We ran rev-vdW-DF2 on AlHCl/RhAl(110) with mixed Al/Rh termination (remark: a bond is so stretched that an adsorbate may be little more than its pieces) and found that its minimum adsorbate–surface Al–Rh distance is 2.38 Å, its shortest Al(adsorbate)–Al(surface) bond length is 2.92 Å, its minimum adsorbate–surface H–Rh distance is 1.64 Å and its intra-adsorbate Al–Cl bond length is 2.10 Å.
We ran rev-vdW-DF2 on the CH3 overlayer on C54 TiSi2(131) (mixed Si/Ti termination, a < b < c) (A = 1.11 nm²) (remark: not checked against measurements) and found that its mean adsorption energy per adsorbate at 0.9 per nm² (negative values mean binding) is -2.33 eV, its mean adsorption energy per adsorbate at 2.7 per nm² (negative values mean binding) is -2.31 eV, its mean adsorption energy per adsorbate at 5.4 per nm² (negative values mean binding) is -2.28 eV, its mean adsorption energy per adsorbate at 7.2 per nm² (negative values mean binding) is -2.17 eV, its mean adsorption energy per adsorbate at 8.1 per nm² (negative values mean binding) is -2.10 eV and its mean adsorption energy per adsorbate at 9.0 per nm² (negative values mean binding) is -2.01 eV.
We ran transition-state theory on r2SCAN+rVV10 on the reaction [C2H3O2]* + Ru(EtCp)2 → EtCp* + [C2H3O2]Ru(EtCp)* (Ru(EtCp)2 = bis(ethylcyclopentadienyl)ruthenium) at a full inhibitor layer of acetic acid (bound by AcOH + OH* → C2H3O2* + H2O; 6.7 per nm²), less one molecule per cell, on amorphous HfO2 with 6.7 OH per nm² (1.19 nm² cell, gas at 10 Pa) (remark: not checked against measurements; from a constrained structure, not a true saddle; one patch of a glass that a learned potential made; the final products' energy is unknown; with estimated vibrations) and found that its log10(r_net / s⁻¹) per site at 150 °C, competing reactions neglected is -49.1, its log10(r_net / s⁻¹) per site at 250 °C, competing reactions neglected is -40.1 and its log10(r_net / s⁻¹) per site at 350 °C, competing reactions neglected is -33.9.
When the C40 NbSi2(0001) / 4 atomic planes of hcp Ru(0001) / C40 NbSi2(0001) junction (listed from the bottom up, matched at 1:3:1 surface cells, strained by up to 1.6%, close-packed rows parallel) is calculated with PBEsol + Landauer transport (remark: the same calculation in r2SCAN missed its lab check on sharp joins of pure metals; an idealized interface), the specific resistance (resistance × area) is 5.23 fΩ m², the average probability of electron reflection is 65.2 % and the area-normalized Landauer conductance is 0.1246 ×10¹⁵ S/m².
When the electron-induced heterolytic cleavage HfOCl → HfCl⁺ + O⁻ in the gas phase is calculated with CCSD(T)//ωB97X-D3(BJ) (remark: not checked against measurements), the thermochemical onset at 0 K is 13.13 eV.
We ran r²SCAN on cubic InSb [F-43m] ([100] tensile deformation with full transverse and shear relaxation) and found that its lateral strain normal to both the tensile axis and [010] at 1% elongation is -0.3 %, its lateral strain normal to both the tensile axis and [010] at 2.5% elongation is -0.8 %, its lateral strain normal to both the tensile axis and [010] at 5% elongation is -1.6 %, its lateral strain normal to both the tensile axis and [010] at 7.5% elongation is -2.3 %, its lateral strain normal to both the tensile axis and [010] at 10% elongation is -3.0 % and its lateral strain normal to both the tensile axis and [010] at 12.5% elongation is -3.5 %.
When gaseous Rh(SiH3)(CO)3 (name: tricarbonyl(silyl)rhodium) is calculated with binary-encounter-Bethe (BEB) theory on Hartree-Fock orbitals with an ωB97M-V threshold (remark: not checked against measurements; Hartree-Fock's electronic state may differ from DFT's), the peak electron-impact TICS is 16.7 Å² and the peak position of the electron-impact ionization cross section is 84 eV.
When the gas-phase reaction SiMe3(iBu) → SiHMe3 + Me2C=CH2 is calculated with PBE0-D3(BJ), the magnitude of the imaginary frequency at the transition state is 644 cm-1, the R_TS(C-H) for bond breaking is 1.777 Å, the R_TS(Si-C) for bond breaking is 2.258 Å and the internuclear distance of the partially formed Si-H bond in the activated complex is 1.630 Å.